Calculated properties

crystal  system  functional  remark  energy of the transition state less that on the clean surface, both relative to the gas [eV]
reaction Rh(C2H4)2(acac)* → Rh(CH3C(O)CHC(CH2)O)(C2H4)2* + H* on Rh(111) precovered with 5.7 NH per nm²  1.57 nm² cell, acac: acetylacetonate  r²SCAN+rVV10//rev-vdW-DF2  the same calculation in rev-vdW-DF2 missed its lab check on clean surfaces' barriers; the barrier may be far too high, as the path may not begin at the reactant's lowest pose; the slab's lower magnetic state isn't used; it binds differently on the clean surface  2.01
HCOOH* dissociation to COOH* + H* on C2H5/Ru(10-15) with 5.9 C2H5 species/nm²  A = 1.35 nm²  optB88-vdW//rev-vdW-DF2  the same calculation in rev-vdW-DF2 missed its lab check on clean surfaces' barriers; the layer has a lower arrangement that the search missed; the search may have missed a lower arrangement of the layer; the clean surface's value is doubtful  1.41
CH3OH* + Br* → CH3O* + HBr* on Mo(321) (6.3 Br/nm² precoverage)  A = 1.11 nm²  RPBE//rev-vdW-DF2  it binds differently on the clean surface  1.29
reaction Ti(N(CH3)2)3(Cp)* → Ti(cyclo[CCHCHCHCH])(N(CH3)2)3* + H* on Si-terminated C54-TiSi2(111) precovered with 7.7 CH3 per nm²  A = 1.82 nm²  optB88-vdW//rev-vdW-DF2  the same calculation in rev-vdW-DF2 missed its lab check on clean surfaces' barriers; the barrier may be too high, as the path starts above the reactants' lowest state; the surface itself rearranges; the layer rearranges into a higher form than its reference, and a lower one may exist; the clean surface was searched harder than the layer; it binds differently on the clean surface  2.38
the reaction N2H4* → NH2NH* + H* on Ir(211) precovered with 1.6 (Cp) per nm²  1.82 nm² cell  RPBE//rev-vdW-DF2  the clean surface's cell may differ in width  0.44
adsorbed Si2H6 → adsorbed SiH3SiH2 + adsorbed H on Ni/Si-terminated NiSi(111) bearing 0.6 iPr-dad ligands per nm²  1.54 nm² cell, iPr-dad: 1,4-diisopropyl-1,4-diazabutadiene  rev-vdW-DF2  this method missed its lab check on clean surfaces' barriers; the clean surface's value is doubtful; the clean surface's cell may differ in width  0.02
Ni(CH2CHCH2)2* dissociation to Ni(CH2CHCH2)(CH2CHCH)* and H* on the Al/Ni-terminated NiAl(110) surface at a preadsorbed CH3 coverage of 6.4 nm⁻²  A = 0.94 nm²  optB88-vdW//rev-vdW-DF2  the same calculation in rev-vdW-DF2 missed its lab check on clean surfaces' barriers; the barrier may be far too high, as the path may not begin at the reactant's lowest pose; it binds differently on the clean surface  0.75